Compound, Space group, Case, Theory, Remark, Result
Ir3Ni5Si8, "Cm, #8", "platinum at the iridium position (Pt(Ir)) (6-fold site), 1 of 6 replaced", DFT-PBEsol, -, substitutional energy 0.12 eV
Ag5ZnSb, "P4/mmm, #123", "lithium at the zinc position (Li(Zn)), 1 of 4 replaced", PET-OMat-S (machine-learned potential), -, substitutional energy -0.48 eV
B2 ScZn, Pm-3m, -, DFT-r2SCAN, -, calculated energy band gap 0.00 eV
ilmenite-type MgSiO3, -, "iron at the silicon position (Fe(Si)), 1 of 14 replaced", DFT-HSE06, -, calculated energy gap between occupied and unoccupied states 3.440 eV; total spin magnetic moment of the cell 2 μ_B; largest on-site spin moment 2.057 μ_B
Pt7Cu5, "P4mm, #99", "silver at the copper position (Ag(Cu)) (site 3 of 5), 5% Ag-doped", DFT-r2SCAN, -, lattice parameter along the a axis 2.754 Å; c lattice constant 21.96 Å; average distance from the dopant site to its 12 nearest neighbors 2.736 Å; ΔV/V (per-atom volumes) 0.973 %
Ag5Al, Pmmn, -, AM05, doubtful, density of states within about 0.4 eV of the Fermi energy 0.312 states/eV per atom
YbZnSn, -, "(11-20) thin film, slab thickness of about 9 Å", DFT-PBEsol, -, work function Φ 3.79 eV
Mn3Ga, -, "(10-10) thin film, ca. 9 Å thick, outermost gallium exchanged for indium", DFT-PBEsol, doubtful, mean nearest-neighbor separation 2.422 Å; thickness between the outermost atoms 8.451 Å; distance from a substituent to the closest unsubstituted atom of the slab 2.663 Å
CdZn4O5, I-4, "(100) surface, 14.7 Å film", DFT-HSE06, -, mean nearest-neighbor separation 1.962 Å; vertical distance between the film's topmost and bottommost nuclei 13.91 Å; minimum atomic pair distance r_min 1.870 Å
Mg5Bi, P-62m, "(10-10) surface, 9.6 Å film", rMS-RPBEl, -, calculated energy band gap 0.00 eV
W5Mo(110), "P4/mmm, #123", 4.5 Å slab, DFT-PBEsol, -, work function Φ 4.65 eV
ordered Ba0.25Sr0.75Si2, "P-3m1, #164", -, PET-MAD-S 1.6 (machine-learned potential), -, C44 46.54 GPa; highest zone-center phonon frequency of the computed cell 408.9 cm-1; formation energy referenced to the P-3m1 phases of BaSi2 and SrSi2 3.310 meV atom⁻¹; VRH Poisson's ratio 0.247; isotropic aggregate V_P 5.138 km s⁻¹; polycrystalline transverse sound velocity 2.976 km s⁻¹
Nb2Te, "P4/nmm, #129", -, rev-vdW-DF2, -, density of states within about 0.2 eV of the Fermi energy 0.760 states/eV per atom
LuHCl, -, 2D sheet, DFT (LDA), -, work function Φ 3.54 eV
LiYbCu2P2, "P-3m1, #164", "neutral ytterbium vacancy defect (Vac(Yb)), 24-atom simulation cell", DFT-HSE06, -, density of states within about 0.4 eV of the Fermi energy 0.367 states/eV per atom
Sr2AuAl, "R3m, #160", -, PET-MAD-S 1.6 (machine-learned potential), -, V/N 35.6 Å³ per atom
open-framework Si (Si24), "Cmcm, #63", "cobalt on a lattice site (Co(Si)) (site 1 of 3), 1 of 60 replaced", DFT-PBEsol, "doubtful: the moment doesn't fit the electron count, so bands are partly filled on this k-mesh", total spin magnetic moment of the cell 0.761 μ_B; largest on-site spin moment 0.302 μ_B
CrZrCN, "R3m, #160", -, PET-OMat-S (machine-learned potential), not the ground state, V/N 10.8 Å³ per atom
Mg2Sc2Ag3, "R-3m, #166", -, DFT-r2SCAN, -, calculated energy band gap 0.00 eV
InVO4, -, "(001) thin film, slab thickness of about 7 Å", DFT-PBEsol, -, ionization potential 6.43 eV
In4GeSb2S, "Fmm2, #42", -, DFT-PBEsol, -, V/N 31.0 Å³ per atom
V11Pt, Immm, "(001) surface, 12.4 Å film", HSEsol, doubtful: it includes the strain energy of another functional's geometry, specific surface energy 3.35 J m-2
BaAu3Si, "I4mm, #107", -, PET-OMat-S (machine-learned potential), -, C44 25.29 GPa; VRH Poisson's ratio 0.374; isotropic aggregate V_P 2.963 km s⁻¹; polycrystalline transverse sound velocity 1.328 km s⁻¹; Debye temperature from elastic constants 156.5 K
PbZrF6, -, "(110) thin film, slab thickness of about 9 Å", DFT-HSE06, -, conduction band minimum below the vacuum level 2.72 eV